Calculated properties

palladium germanide (Pd2Ge) (P63/mmc); WC; density of states within about 0.2 eV of the Fermi level: 0.541 states/eV per atom
cubic perovskite SrNbO3 (Pm-3m), +0.8% biaxial strain in the (111) plane; GGA-PBEsol; density of states within about 0.2 eV of the Fermi level: 0.237 states/eV per atom; energy relative to the unstrained cell: 1.215 meV/atom; mean in-plane stress, positive in tension: 2.037 GPa
BaSrZn2 intermetallic (R3m); GGA-PBEsol; density of states within about 0.2 eV of the Fermi level: 0.872 states/eV per atom; mean Fermi velocity: 2.684 10⁵ m/s; shear modulus (Hill average): 7.76 GPa; Young's modulus (Hill average): 20.19 GPa; elastic constant C11: 40.61 GPa; elastic constant C12: 13.93 GPa
HfZr3Mo2Si4 (Amm2), +1% biaxial strain in the (001) plane; GGA-PBEsol; density of states within about 0.2 eV of the Fermi level: 0.363 states/eV per atom; energy relative to the unstrained cell: 3.524 meV/atom; mean in-plane stress, positive in tension: 3.288 GPa